DFT results

indium monoantimonide, point defect As_Sb / r²SCAN+rVV10 with HSE06 band edges (remark: this method missed its lab check) / only stable charge 0.00 e
reaction Ru(chd)(CO)3* → Ru(CO)3* + chd* on Ru(0001), chd: 1,3-cyclohexadiene / r²SCAN+rVV10//rev-vdW-DF2 (remark: this method puts whole depositions too far uphill) / reaction energy (each species adsorbed separately) -0.62 eV
low-cristobalite SiO2 (101) facet terminated by single silanols at 4.9/nm², C atom (in C2H5Cl3Ta; bonded to 3 H and C) of the adsorbed product of the step O-TaCl4* + BEt3 → O-TaEtCl3* + BEt2Cl (earlier: TaCl5 binds at O-H and loses Cl as HCl), areal coverage of 0.61 per square nanometer / r²SCAN+rVV10 (remark: the product may have lower forms) / bond length C-H 1.09 Å / bond length C-C 1.53 Å / height above the adsorbate-free surface's top heavy atom 2.1 Å
Al(N(CH3)2)2I adsorbed on Al-terminated θ-CuAl2(001) / r²SCAN+rVV10//rev-vdW-DF2 (remark: the same calculation in rev-vdW-DF2 missed its lab check on binding energies) / harmonic free energy of adsorption at 10 Pa (200 °C) -1.45 eV / harmonic free energy of adsorption at 10 Pa (300 °C) -1.12 eV / harmonic free energy of adsorption at 10 Pa (400 °C) -0.80 eV
Mo((CH3)3CN)2(N(CH3)2) adsorbed on Mo(321) / rev-vdW-DF2 / shortest bond from adsorbate Mo to surface Mo 2.67 Å / shortest bond from adsorbate N to surface Mo 2.04 Å / longest C-C bond length within the adsorbate 1.54 Å / longest Mo-N bond length within the adsorbate 2.18 Å / longest C-N bond length within the adsorbate 1.50 Å
β-gallia, point defect N_i, total magnetic moment 1 μB for q = 0 and 0 μB for q = -1, metastable configuration at q = -1 / HISS (remark: this method missed its lab check) / transition level above valence band (0/-1) 4.46 eV / transition level below conduction band (0/-1) 0.93 eV
amorphous Al2O3 surface with OH at an areal density of 7.2 nm⁻², N atom (bonded to 2 C and Si; accepting an H bond from O) of intact adsorbed SiMe2(NMe2)2, areal coverage of 0.90 per square nanometer / r²SCAN ΔSCF on r²SCAN+rVV10 geometries (remark: its lab check passed, but had no case like this; one small patch, and a learned potential made the glass; the surface is metastable, as it has a lower form) / core-level N 1s binding energy (from the vacuum level of the adsorbate-free surface, calibrated to one measured line) 404.61 eV
reaction Ni(tmeda)Cl2* + SiH3* → Ni(tmeda)Cl* + SiH3Cl* on Ni-terminated δ-Ni2Si(100) (axes b < a < c), tmeda: tetramethylethylenediamine / rev-vdW-DF2 / Ni-Cl distance in the transition state (breaking bond) 2.38 Å / Cl-Si distance in the transition state (forming bond) 2.78 Å / magnitude of the transition state's imaginary frequency (rigid slab) 63 cm-1 / net Bader charge on the adsorbate in the transition state -0.10 e / zero-point correction to the forward barrier -0.08 eV
zinc monoxide, v_Zn–Si_Zn pair, charge +1, spin 1/2, about C1 symmetry, nucleus: Si with 4 O at 1.62 to 1.67 Å, part of the defect, 5.28 Å from the atom with the most spin / DD-PBE0 on HSE06 geometries (remark: the isotropic part lacks core polarization) / isotropic ²⁹Si hyperfine coupling a 0.11 MHz / axial ²⁹Si hyperfine coupling b (A∥ = a + 2b) -0.09 MHz
AlCl3 on the GaN(0001) surface with 3/4 ML OH and 1/4 ML H2O on the top Ga atoms, associative (non-dissociative) adsorption at 0.95 nm⁻² / RPBE-D3//r²SCAN+rVV10 (remark: not checked against measurements; the slab has an unscreened polarization field; counts from the monomer, though the vapour can be largely dimers; the surface is metastable, as it has a lower form; a bond of the surface opens) / adsorption energy (negative if bound) -2.22 eV
low-density non-crystalline InGaZnO4 (mass density 4.75 g/cm³), O atom (of a hydroxyl; neighbours Zn at 2.21 Å (which has 4 O), In at 2.26 Å (6 O), In at 2.43 Å (6 O); H at 0.973 Å; 0.97 Å from the defect) at interstitial H (charge +1; as a hydroxyl; nearest metals Zn at 2.6 Å, In at 2.6 Å, In at 2.7 Å, Ga at 3.3 Å and Ga at 3.6 Å), spectrum broadened by 1 eV, photon energies calibrated using the experimental ZnO peak / r²SCAN with half a core hole (remark: such values missed their lab check; a learned potential made the glass; includes a lasting rearrangement of the glass) / onset of the O K-edge absorption (where the cross-section reaches 0.25 Mb) 533.29 eV / centroid of the O K-edge absorption (over 528 to 548 eV) 539.36 eV / peak energy of the O K-edge absorption (1st of 2 peaks) 537.8 eV / peak energy of the O K-edge absorption (2nd of 2 peaks) 543.7 eV
aluminium [Fm-3m], freestanding [111]-oriented nanowire, 0.75 nm in diameter,, periodic cell of 19 atoms, current parallel to the wire at 300 K, weighted by atomic-sphere projections / DFT-r2SCAN / share of the ballistic conductance (on the undercoordinated atoms) 88.0 %
Nb2O5 glass, one He atom, lowest-energy interstitial site of one cell, centre 2.78 Å from the nearest pristine host atom, shortest contact with the host He···O 2.81 Å, static configuration / r²SCAN+rVV10 (remark: a learned potential made the glass) / harmonic wavenumber of the guest with the glass held still (highest mode) 200 cm-1 / harmonic wavenumber of the guest with the glass held still (2nd highest mode) 140 cm-1 / harmonic wavenumber of the guest with the glass held still (3rd highest mode) 110 cm-1
MoAl4 [Cm], r2SCAN structure, axes c < a < b / DFT-PBEsol / mean Fermi velocity 2.76 ×10⁵ m/s
reaction Al(N(CH3)2)2(iPr-amd)* → Al(N(CH3)2)2* + iPr-amd* on Al/Co-terminated CoAl(110), iPr-amd: N,N'-diisopropylacetamidinate / RPBE//rev-vdW-DF2 (remark: this method puts whole depositions too far uphill) / reaction energy (each species adsorbed separately) 0.08 eV
bare (110) face of tungsten, hexanethiol adsorbed, 1.13 nm² surface unit cell, gas-phase pressure of 10 Pa / transition-state theory on optB88-vdW//r²SCAN+rVV10 (remark: not checked against measurements) / log10 of the equilibrium fractional coverage by the intact molecule, ignoring reactions (250 °C) 0.0
tetragonal rutile tin(IV) oxide, point defect v_Sn, charge -3, spin 1/2, about C1 symmetry, nucleus: Sn with 6 O at 2.01 to 2.08 Å, 2.06 Å from the atom with the most spin / DD-PBE0 on HSE06 geometries (remark: the isotropic part lacks core polarization) / isotropic ¹¹⁹Sn hyperfine coupling a 242 MHz / axial ¹¹⁹Sn hyperfine coupling b (A∥ = a + 2b) 5.27 MHz
adsorbed HBr on Al-terminated Al3Ti(110) / detailed balance with unit sticking on rev-vdW-DF2 (remark: this method missed its lab check on binding energies) / log10 of the desorption rate constant in s⁻¹ (200 °C) 11.5 / log10 of the desorption rate constant in s⁻¹ (300 °C) 11.9 / log10 of the desorption rate constant in s⁻¹ (400 °C) 12.2
non-crystalline In–Ga–Zn oxide with [In]:[Ga]:[Zn] = 2:2:1, O atom (bonded to 2 In, 1 Ga and 1 Zn; 3.78 Å from the defect) at interstitial H (charge -1; as a hydroxyl; nearest metals Zn at 2.3 Å, Ga at 2.4 Å, Ga at 2.4 Å, In at 2.8 Å and In at 2.9 Å) / DFT-r2SCAN (remark: not checked against measurements; a learned potential made the glass; it may ionize in a larger cell; metals trap two of the electrons, and in HSE06 such forms are almost never as stable as charge +1; without the cell's charged background, about 0.2 eV higher per unit of positive charge; with the core hole its sign may differ) / initial-state O 1s binding-energy shift (relative to its element's mean in the defect-free film) -0.01 eV / initial-state O 1s binding-energy shift (relative to the same atom without the defect) -0.30 eV
Pca2₁ HfO2 with Ce on 12.5% of cation sites, the dopants filling neighbouring cation planes one after another along b, 0 GPa, relaxed Hf28Ce4O64 supercell, single domain, 1-axis on the long axis, 3-axis on the polarization vector as defined from cubic fluorite / DFT (LDA) (remark: not checked against measurements) / piezoelectric constant e33 -1.77 C/m² / piezoelectric constant e31 -1.02 C/m² / piezoelectric constant e32 -1.15 C/m² / piezoelectric constant e15 -0.07 C/m² / piezoelectric constant e24 0.74 C/m²
monoclinic HfO2(010) between TiN(001) electrodes with 7.5 more O per nm², O atom (bonded to 4 Hf at 2.06 to 2.38 Å; 4.5 Å into the monoclinic HfO2(010) from the electrode's outer plane) in a stack / PBEsol ΔSCF on r²SCAN geometries (remark: atoms' shifts narrowly missed their lab check; one small model of the interface; the oxide's binding energies are probably too high) / core-level O 1s binding energy (from the Fermi level, calibrated to one measured line) 530.94 eV
intermediate of the gas-phase ligand exchange Ni(CH2CHCH2)Cp + AlI3 → NiCpI + Al(CH2CHCH2)I2, singlet, both breaking and forming bonds present / ωB97X-D3(BJ) / Al-C distance (bond that the reaction forms) 1.98 Å / Al-C Mayer bond order (bond that the reaction forms) 0.98
monoclinic HfO2 [P21/c], Ti on Hf's site, charge -2, spin 1, about C1 symmetry, nucleus: O with 2 Hf at 1.97 to 2.04 Å and 1 Ti at 2.14 Å, 2.14 Å from the atom with the most spin / r²SCAN on HSE06 geometries / quadrupole coupling eQVzz/h of ¹⁷O 0.43 MHz / net spin on the atom (in its Voronoi cell) 0.041 electrons
regular Hf-O bonding site near the all-amorphous interface of HfO2 on InGaZnO4, 1.5 Å into the amorphous HfO2 from interface 2, total charge 0, reaction: Hf-O + H2 → Hf-H + H-O / HISS (remark: one path at one site in one model; an end point may not be fully relaxed; not checked against measurements) / energy of the initial state relative to the neutral site alone and H2 in the gas 1.47 eV / energy of the transition state relative to the neutral site alone and H2 in the gas 2.19 eV / energy of the final state relative to the neutral site alone and H2 in the gas 1.85 eV
gas-phase ion-pair formation e⁻ + BMeI2 → BI2⁺ + CH3⁻ + e⁻ / B2GP-PLYP-D3(BJ)//ωB97X-D3(BJ) (remark: not checked against measurements) / thermochemical threshold energy at 0 K 11.06 eV
indium monophosphide, point defect As_In, in the q = +2 charge state / PBEsol (partly with r²SCAN force constants) + T-matrix (remark: not checked against measurements; the defect's scattering is probably a little low; a weak resonance can come from the cell's size) / resonant phonon-scattering frequency 2.8 THz
a-GaZnO (Ga:Zn = 1:1), O atom (neighbours Ga at 1.83 Å (which has 4 O), Ga at 1.92 Å (5 O), Zn at 1.93 Å (5 O)), defect-free, melt-quenched sample 1 / DFT-r2SCAN (remark: not checked against measurements; a learned potential made the glass) / initial-state O 1s binding-energy shift (relative to its element's mean in the defect-free film) -0.40 eV
the gas-phase dissociation Ge2 → Ge + Ge, parent molecule: digermanium / PBE0-D3(BJ)//ωB97X-D3(BJ) (remark: not checked against measurements; an atom's spin-orbit lowering may be too small) / bond dissociation energy at 0 K 2.83 eV
perovskite-structured GdScO3, coherently strained (001) film, biaxial ε∥ = -2%, P21/m symmetry / r²SCAN+rVV10 (remark: not checked against measurements) / strain energy relative to the stress-free cell 50.5 meV per formula unit / mean in-plane stress (positive if tensile) -6.5 GPa
carborundum [P63mc], B substituting for Si at the (0001) triple Shockley-type stacking fault, (5,3) in Zhdanov notation,, 4H, Zhdanov symbol read toward the Si-face, q = -1, referenced to its hexagonal site in bulk on the low-energy side of the polar stacking fault / r²SCAN (VASP) (remark: not checked against measurements; uncertain by about 0.01 eV from the potential step across the fault) / site energy (0.9 Å from the fault's middle towards the anion face, in cubic stacking) 0.110 eV / site energy (1.6 Å from the fault's middle towards the cation face, in hexagonal stacking) 0.067 eV / site energy (3.5 Å from the fault's middle towards the anion face, in cubic stacking) 0.172 eV / site energy (4.1 Å from the fault's middle towards the cation face, in cubic stacking) 0.100 eV / site energy (13.5 Å from the fault's middle towards the anion face, in cubic stacking) 0.290 eV
dissociative electron attachment to gas-phase CuCl(C2H4) yielding Cl⁻ and Cu(C2H4) / ωB97M-V//ωB97X-D3(BJ) (remark: not checked against measurements) / thermochemical threshold energy at 0 K 1.56 eV
surface-bound CH3CH2CH2CH2 on (10-11)-oriented hexagonal MoSi2 with silicon termination / r²SCAN+rVV10//rev-vdW-DF2 (remark: the same calculation in rev-vdW-DF2 missed its lab check) / formation energy (against CH4(g) and H2(g)) 1.89 eV